Simulation summary

| Crystal | Symmetry | Case | Functional | Remark | Result |
|---|---|---|---|---|---|
| Ba2IrO6(111) slab | Fm-3m, No. 225 | 14.0 Å thin film | DFT (LDA) | - | density of states within about 0.2 eV of the Fermi level 0.652 states/eV per atom |
| TiNb2Mo | Fm-3m | (110) surface, 9.1 Å film | DFT-PBEsol | - | density of states within about 0.2 eV of the Fermi level 1.439 states/eV per atom |
| Sc2Ti2Sn2O | I4/mmm | - | DFT (r2SCAN) | - | density of states within about 0.2 eV of the Fermi level 0.860 states/eV per atom |
| Ca4Zn3In(100) slab | I4/mmm, No. 139 | 7.8 Å thin film | DFT (r2SCAN) | - | density of states within about 0.2 eV of the Fermi level 0.808 states/eV per atom |
| RuCo3Cu(11-20) slab | R3m, No. 160 | 7.6 Å thin film | DFT-PBEsol | - | density of states within about 0.2 eV of the Fermi level 1.125 states/eV per atom; spin polarisation near the Fermi level -32.70 %; largest spin moment on one atom 1.861 μB |
| Ag5Sn(100) slab | Cmmm, No. 65 | 4.2 Å thin film | hybrid DFT (HSE06) | - | density of states within about 0.2 eV of the Fermi level 0.253 states/eV per atom |
| Fe4Pd4Ni5 | - | (100) film, about 9 Å thick (on the ordered crystal's own axes), with Mn for the outermost Fe | DFT (r2SCAN) | - | density of states within about 0.2 eV of the Fermi level 0.627 states/eV per atom; spin polarisation near the Fermi level -61.65 %; largest spin moment on one atom 4.162 μB |
| Sc5Ru4In(101) slab | P4/mmm, No. 123 | 6.3 Å thin film | DFT-PBEsol | doubtful | density of states within about 0.2 eV of the Fermi level 0.794 states/eV per atom |
| Zr2Pt3Si4(110) slab | Cmce, No. 64 | 10.1 Å thin film | DFT (LDA) | - | density of states within about 0.2 eV of the Fermi level 0.341 states/eV per atom |
| Nb5CrMn4 | P4/mmm, No. 123 | - | HSEsol | - | density of states within about 0.2 eV of the Fermi level 0.305 states/eV per atom; spin polarisation near the Fermi level -32.47 %; largest spin moment on one atom 1.690 μB |
| Pd | Fm-3m, No. 225 | - | DFT-PBEsol | - | density of states within about 0.2 eV of the Fermi level 2.217 states/eV per atom; mean Fermi velocity 2.952 10⁵ m/s |
| BaAgZn2 | R-3m | (11-20) surface, 4.5 Å film | HISS+SOC | - | density of states within about 0.2 eV of the Fermi level 0.593 states/eV per atom |